Formula	Space group	Theory	Volume per atom [Å³/atom]
rhombohedral LaPaS₄	R3̄m	r2SCAN	24
orthorhombic AgZnGaTe₃	C222₁	r2SCAN	30